{"formula": "Ag2ZnSnS4", "sg": "I-42m", "case": "(001) surface", "xc": "r2SCAN+rVV10", "surface energy [J/m²]": 0.51}
{"formula": "Fe2CoAl", "sg": "Immm", "xc": "r2SCAN meta-GGA", "density [g/cm³]": 6.94, "energy above competing phases [meV/atom]": 51, "cohesive energy [eV/atom]": 4.65, "states at Fermi level [per eV per atom]": 0.57}
{"formula": "Fe3Ga2", "sg": "R-3m", "xc": "r2SCAN meta-GGA", "density [g/cm³]": 7.44, "energy above competing phases [meV/atom]": 64, "cohesive energy [eV/atom]": 3.99, "states at Fermi level [per eV per atom]": 0.48}
{"formula": "magnesium beryllium selenide MgBe2Se3", "sg": "Cc, #9", "xc": "r2SCAN meta-GGA", "formation energy [eV per atom]": -1.07}
{"formula": "barium palladium carbide Ba3Pd7C2", "sg": "R-3m, #166", "xc": "r2SCAN meta-GGA", "volume [Å³ per atom]": 18.6}
{"formula": "titanium vanadium oxide Ti2VO4", "sg": "Fdd2, #43", "xc": "HSE06 hybrid DFT", "formation energy [eV per atom]": -2.89}
{"formula": "strontium phosphide Sr3P4", "sg": "Fdd2, #43", "xc": "diffusion Monte Carlo on cohesion (with LDA's fixed nodes, against r2SCAN+rVV10)", "correction by diffusion Monte Carlo to the cohesive energy [eV per atom]": -0.32}
{"formula": "Pt9In2Bi intermetallic", "sg": "P4/mmm, #123", "case": "(001) facet", "xc": "r2SCAN meta-GGA", "surface energy [J/m²]": 1.16}
{"formula": "CuPt-ordered GaAlAs2", "sg": "R3m, #160", "xc": "AFQMC on the volume (against r2SCAN+rVV10)", "correction by AFQMC to the volume [%]": 0.6}
{"formula": "Nd2MoTe4O14", "sg": "P-1, #2", "xc": "r2SCAN+rVV10", "shear modulus [GPa]": 26, "Young's modulus [GPa]": 65}
{"formula": "YMnAl", "sg": "Imma", "case": "(001) surface", "xc": "r2SCAN meta-GGA", "surface energy [J/m²]": 1.49}
{"formula": "V6CoNi intermetallic", "sg": "Pm-3, #200", "xc": "r2SCAN meta-GGA", "magnetic moment [μB per atom]": 0.00}
{"formula": "CuAu-type NiPt", "xc": "r2SCAN with spin-orbit coupling in second variation", "orbital moment of the most magnetic atom in r2SCAN [μB]": 0.046}
{"formula": "AlSiTe3", "sg": "P-31m, #162", "xc": "r2SCAN+rVV10", "volume [Å³ per atom]": 29.3}
{"formula": "antifluorite rubidium monoxide", "xc": "r2SCAN meta-GGA", "shear modulus [GPa]": 10.6, "Young's modulus [GPa]": 28}
{"formula": "CaSi7P10", "sg": "P1", "xc": "r2SCAN meta-GGA", "bulk modulus [GPa]": 51}